At the HSE06 level, monoclinic Au2CaGeS2Se2 in No. 5 shows a calculated direct gap Eg,dir of 2.261 eV.
According to r²SCAN, hcp Co (uniaxial strain ε = +1% along [1-100]) has a calculated band gap of 0.00 eV. Experiment gives unstrained Co (P63/mmc) a band gap of 0 eV (a metal, no gap).
At the r2SCAN+D3(BJ) level, Th3S3H3IBr2 in Cm (remark: doubtful) shows an orientationally averaged effective hole mass (harmonic average) of 1.125 mₑ.
According to r2SCAN+D3(BJ)-ATM, Sr6AsN in C2/m (-2% uniaxial strain along [100]) has a cell volume per atom of 39.1 Å3/atom.
According to HISS+SOC, orthorhombic Al2InNAs2 in No. 44 has a calculated direct gap Eg,dir of 1.259 eV.
According to TASK, monoclinic AgBaSi2P3 in No. 11 has an electron band mass of 0.46 mₑ.
According to SevenNet-0 (machine-learned potential), Rh2NiAl3 in P4/mmm has a formation enthalpy of -0.95 eV atom⁻¹.
According to Stillinger-Weber (force field), trigonal Zn5Cd3S6Se2 in No. 156 has a cell volume per atom of 22.3 Å3/atom.
According to r²SCAN, CaAl2Si2-type Mg2BaAs2 has a cell volume per atom of 27.0 Å3/atom.
At the r2SCAN+D3(BJ) level, Sb6S3Se2Te4 in Cm (at 4.5 GPa) shows a lowest zone-center optical phonon frequency (negative if imaginary) of 37.74 cm^-1.
At the r2SCAN+D3(BJ) level, Sn2S3Te in P-3m1 (+1% biaxial strain in the (0001) plane) shows an ε⊥ (normal to the (0001) plane) of -0.956 %.
According to PBEsol, orthorhombic GaIn4P4As in No. 44 has a lowest zone-center optical phonon frequency (negative if imaginary) of 45.85 cm^-1.
According to MACE-MPA-0 (machine-learned potential), tetragonal Al2Zr3Sc in No. 115 has a bulk modulus K of 86 GPa.
According to sX-LDA, In2Ga2P3Sb in Cmm2 has a cell volume per atom of 24.4 Å3/atom.
At the PET-MAD-S 1.6 (machine-learned potential) level, rhombohedral ZnCN2 in No. 166 shows a lowest zone-center optical phonon frequency (negative if imaginary) of 163.1 cm^-1.
According to PET-OMAD-S (machine-learned potential), MgCdSSe in P3m1 has a mean κ_lat (T = 300 K) of 7.884 W m-1 K-1, an in-plane (⊥ c) lattice thermal conductivity at 300 K of 8.604 W m-1 K-1, a lattice thermal conductivity parallel to c (300 K) of 6.443 W m-1 K-1 and a κl,avg (300 K, no isotope scattering) of 8.114 W m-1 K-1.